Calculations on nickel-site aluminum in nickel cobaltite [I41/amd] (1 of 4 replaced) with vdW-DF yield a D(E) averaged from about 0.4 eV below to about 0.4 eV above EF of 0.473 states/eV per atom, a spin polarization near the Fermi level of -64.30 %, a net spin magnetic moment per cell of 4.998 Bohr magnetons and a maximum atom-resolved spin moment of 1.295 Bohr magnetons.
Calculations on a neutral silver vacancy in Zn2AgHf2 [P4/mbm] (30-atom host supercell) with r²SCAN yield a D(E) averaged from about 0.4 eV below to about 0.4 eV above EF of 0.590 states/eV per atom.
With MS0, we obtain for germanium-site bismuth (site 3 of 4) in W5Ge4Si6 [I4mm] (with 12.5% bismuth) a D(E) averaged from about 0.4 eV below to about 0.4 eV above EF of 0.208 states/eV per atom.
With HSEsol, we obtain for a neutral Al-on-Ag antisite in TiAgAl2 [I-4m2] (36-atom cell) a D(E) averaged from about 0.4 eV below to about 0.4 eV above EF of 0.595 states/eV per atom.
Calculations on alpha-tungsten diphosphide with SOGGA yield a D(E) averaged from about 0.4 eV below to about 0.4 eV above EF of 0.320 states/eV per atom.
Calculations on nickel-site aluminum in epsilon-nickel nitride (1 of 18 replaced) with r²SCAN yield a D(E) averaged from about 0.4 eV below to about 0.4 eV above EF of 0.548 states/eV per atom.
With vdW-DF3-opt1, we obtain for In substituting for Pd (site 1 of 3) in Ca2Pd4AgSb3 [P-4m2] (25% In) a D(E) averaged from about 0.4 eV below to about 0.4 eV above EF of 0.356 states/eV per atom.
Calculations on Y4Mg5Ca [P4/mmm] with HSE06 yield a D(E) averaged from about 0.4 eV below to about 0.4 eV above EF of 0.767 states/eV per atom.
Calculations on a neutral aluminum vacancy (next to 4 Al, 6 Cu and 2 Zr) in Al5Cu7Zr [Cm] (26-atom host supercell) with PBEsol yield a D(E) averaged from about 0.4 eV below to about 0.4 eV above EF of 0.409 states/eV per atom.
Calculations on gallium-site silicon in GaCr3N [R-3m] (1 of 7 replaced) with PBEsol yield a D(E) averaged from about 0.4 eV below to about 0.4 eV above EF of 1.051 states/eV per atom.
With HSE06+D3(BJ), we obtain for a neutral tellurium vacancy in Pt2VSe4Te2 [C2/m] (27-atom host supercell) a D(E) averaged from about 0.4 eV below to about 0.4 eV above EF of 0.230 states/eV per atom, a spin polarization near the Fermi level of 11.82 %, a net spin magnetic moment per cell of 5.915 Bohr magnetons and a maximum atom-resolved spin moment of 1.901 Bohr magnetons.
With PBEsol, we obtain for a neutral nitrogen vacancy (site 1 of 5) in Nb4Hf2CN5 [P3m1] (48-atom host supercell) a D(E) averaged from about 0.4 eV below to about 0.4 eV above EF of 0.340 states/eV per atom.
With PBEsol, we obtain for niobium-site molybdenum in a sheet of NbAsSe5 (1 of 4 replaced) a D(E) averaged from about 0.4 eV below to about 0.4 eV above EF of 0.297 states/eV per atom.
With AM05, we obtain for ZrHfN2 [P321] a D(E) averaged from about 0.4 eV below to about 0.4 eV above EF of 0.545 states/eV per atom.
Calculations on NbZrHf2S8 [P3m1] with rVV10 yield a D(E) averaged from about 0.4 eV below to about 0.4 eV above EF of 0.251 states/eV per atom.
Calculations on Cr2SrBa2O8 [R3m] with PBEsol yield a D(E) averaged from about 0.4 eV below to about 0.4 eV above EF of 0.391 states/eV per atom, a spin polarization near the Fermi level of 97.89 % and a maximum atom-resolved spin moment of 0.792 Bohr magnetons.